Computed values

When Ta9O21(PO4) (space group I-4) is calculated with r2SCAN meta-GGA, the principal component of the electric field gradient at the phosphorus site is 1.99 ×10²¹ V/m² and the P quadrupolar asymmetry parameter η_Q is 0.00.

We ran r2SCAN meta-GGA on Ta2Sr4O9 (space group P6_3/m, No. 176) and found that its principal component of the electric field gradient at the tantalum site is 21.3 ×10²¹ V/m², its Ta quadrupolar asymmetry parameter η_Q is 0.00, its absolute value of the nuclear quadrupole coupling constant of tantalum is 1634 MHz and its highest NQR transition frequency for Ta is 350 MHz.

When Cu2Ca3Ge4 (space group C2/m, No. 12) is calculated with r2SCAN meta-GGA, the principal component of the electric field gradient at the copper site is 1.50 ×10²¹ V/m², the Cu quadrupolar asymmetry parameter η_Q is 0.24, the absolute value of the nuclear quadrupole coupling constant of copper is 7.97 MHz and the highest NQR transition frequency for Cu is 4.02 MHz.

When Ag3N3O6SC (space group P-1, No. 2) is calculated with r2SCAN meta-GGA, the principal component of the electric field gradient at the carbon site is -2.96 ×10²¹ V/m², the C quadrupolar asymmetry parameter η_Q is 0.22, the principal component of the electric field gradient at the sulfur site is 19.6 ×10²¹ V/m², the S quadrupolar asymmetry parameter η_Q is 0.35, the absolute value of the nuclear quadrupole coupling constant of sulfur is 33.0 MHz and the highest NQR transition frequency for S is 16.8 MHz.

When Ni2TaMg (space group P4/mmm, No. 123) is calculated with r2SCAN meta-GGA, the principal component of the electric field gradient at the tantalum site is -0.71 ×10²¹ V/m², the Ta quadrupolar asymmetry parameter η_Q is 0.00, the absolute value of the nuclear quadrupole coupling constant of tantalum is 54.4 MHz, the highest NQR transition frequency for Ta is 11.7 MHz, the principal component of the electric field gradient at the nickel site is -0.60 ×10²¹ V/m² and the Ni quadrupolar asymmetry parameter η_Q is 0.00.

We ran r²SCAN+rVV10 on C8H16O6S4Sn (space group C2/c, No. 15) and found that its principal component of the electric field gradient at the tin site is 15.6 ×10²¹ V/m² and its Sn quadrupolar asymmetry parameter η_Q is 0.78.

When CaAg2GeSe4 (space group Pmn21) is calculated with r²SCAN+rVV10, the principal component of the electric field gradient at the germanium site is 1.42 ×10²¹ V/m², the Ge quadrupolar asymmetry parameter η_Q is 0.86, the absolute value of the nuclear quadrupole coupling constant of germanium is 6.72 MHz and the highest NQR transition frequency for Ge is 1.05 MHz.

When La8Cu2Au (space group C2/m) is calculated with r2SCAN meta-GGA, the principal component of the electric field gradient at the copper site is 5.12 ×10²¹ V/m², the Cu quadrupolar asymmetry parameter η_Q is 0.48, the absolute value of the nuclear quadrupole coupling constant of copper is 27.2 MHz and the highest NQR transition frequency for Cu is 14.1 MHz.

We ran r2SCAN meta-GGA on AuPt4La (space group F-43m, No. 216) and found that its principal component of the electric field gradient at the lanthanum site is 0.00 ×10²¹ V/m².

We ran r2SCAN meta-GGA on Am3O4Br (space group Cmcm, No. 63) and found that its principal component of the electric field gradient at the bromine site is 6.96 ×10²¹ V/m², its Br quadrupolar asymmetry parameter η_Q is 0.88, its absolute value of the nuclear quadrupole coupling constant of bromine is 51.9 MHz and its highest NQR transition frequency for Br is 29.2 MHz.

We ran r2SCAN meta-GGA on Ga2Ru2La2C (space group C2/m, No. 12) and found that its principal component of the electric field gradient at the lanthanum site is -2.45 ×10²¹ V/m², its La quadrupolar asymmetry parameter η_Q is 0.31, its absolute value of the nuclear quadrupole coupling constant of lanthanum is 12.2 MHz, its highest NQR transition frequency for La is 2.59 MHz, its principal component of the electric field gradient at the ruthenium site is -0.88 ×10²¹ V/m² and its Ru quadrupolar asymmetry parameter η_Q is 0.25.

We ran r2SCAN meta-GGA on CuCeTeS (space group P2_1/c, No. 14) and found that its principal component of the electric field gradient at the sulfur site is 3.62 ×10²¹ V/m², its S quadrupolar asymmetry parameter η_Q is 0.41, its absolute value of the nuclear quadrupole coupling constant of sulfur is 6.07 MHz and its highest NQR transition frequency for S is 3.12 MHz.